First-principles data

| formula | symmetry | system | theory | result |
|---|---|---|---|---|
| rhombohedral Li4SrAs2 | R-3m | - | HSE06 hybrid DFT | formation energy -0.97 eV/atom |
| tetragonal Zn2SnSiP4 | I-4 | In_Si defect, 1 in every 5 substituted | r2SCAN+rVV10 | substitution energy 0.99 eV |
| monoclinic In2Al | C2/c | (0 0 1) surface plane, 11.1 Å thick | DFT (PBEsol) | calculated band gap 0.00 eV |
| tetragonal Ta6VRu | I4/mmm | Sn_V defect, 1 in every 4 substituted | HSE06 hybrid DFT | substitution energy 0.99 eV |